DFT results

| compound | system | functional | remark | interstitial-H binding energy (positive if bound) relative to 2 separate H_i 4.7 Å into amorphous InGaZnO4, Fermi energy at the a-InGaZnO4 CBM [eV] |
|---|---|---|---|---|
| O vacancy with 2 added H atoms near the amorphous Al2O3/amorphous InGaZnO4 interface | 2.4 Å deep in a-InGaZnO4, measured from interface 1 | HSE | one site in one model; a nearby site is lower; a lower state of another sort isn't counted; a lower structure may be missing; includes a wider rearrangement of the stack; not checked against measurements | -0.19 |